r²SCAN predicts that Ba₂PaN₃ (C2/m) has a heat of formation of -1.30 eV atom⁻¹.